{"compound": "a free-standing (100) film of 6 cation layers cut from polar orthorhombic (Pca21) ZrO2", "system": "polar axis c, with 4 H2O taken up on each face per 26 Å² cell", "method": "r2SCAN+rVV10", "remark": "not checked against measurements; some molecules are loosely bound and turn easily; sensitive to the arrangement of H", "effective coordination number CN_eff for cation plane 1, starting from the termination with the higher vacuum level": 6.5, "effective coordination number CN_eff for cation plane 2, starting from the termination with the higher vacuum level": 6.7, "effective coordination number CN_eff for cation plane 3, starting from the termination with the higher vacuum level": 6.7, "effective coordination number CN_eff for cation plane 4, starting from the termination with the higher vacuum level": 6.8, "effective coordination number CN_eff for cation plane 5, starting from the termination with the higher vacuum level": 6.8, "effective coordination number CN_eff for cation plane 6, starting from the termination with the higher vacuum level": 6.8}
{"compound": "dissociative electron attachment to gas-phase SiCl₂BrI yielding SiClBrI⁻ + Cl", "method": "CCSD(T)//ωB97X-D3(BJ)", "remark": "not checked against measurements", "thermodynamic energy threshold E_thr at 0 K [eV]": 1.35}